DFT results

C$_7$H$_{10}$N$_2$O$_6$ in P2$_1$
functional: hybrid DFT (HSE06)
computed smallest valence-to-conduction band separation at the same k-point: 6.04 eV
computed band gap including spin-orbit coupling: 6.04 eV

NaSrAlF6 in Pna21
functional: DFT (r2SCAN)
formation energy per atom: -3.84 eV per atom

Sc$_4$SiC$_2$Bi in P-6m2
functional: DFT (r2SCAN)
product of resistivity and electron mean free path along the least favourable axis: 196 ×10⁻¹⁶ Ω m²

FeMn$_3$ in Cmmm
functional: DFT (r2SCAN)
shortest Fe–Fe bond length: 2.67 Å
shortest Mn–Mn bond length: 2.67 Å

Rb3Pb2CoF9 in P-3m1
functional: r²SCAN+U
valence-band separation E$_{v1}$ − E$_{v2}$ within the VBM spin channel: 0.00 eV

C8H8Cu2N8 in P21/c
functional: r²SCAN+rVV10
number of electrons in occupied 3d states per Cu atom: 9.6
occupied Cu 3d band centre relative to the VBM: -1.03 eV
number of electrons in occupied 2p states per C atom: 2.5
occupied C 2p band centre relative to the VBM: -6.10 eV
number of electrons in occupied 2p states per N atom: 3.2
occupied N 2p band centre relative to the VBM: -5.49 eV

Zr$_2$Ra$_3$S$_7$ in I4/mmm
functional: r²SCAN+rVV10
number of electrons in occupied 4d states per Zr atom: 2.7
number of electrons in occupied 3p states per S atom: 5.0
occupied S 3p band centre relative to the VBM: -1.94 eV

Sn$_3$Pd$_2$IrSc$_3$ in P-62m
functional: hybrid DFT (HSE06)
computed E$_{gap}$: 0.00 eV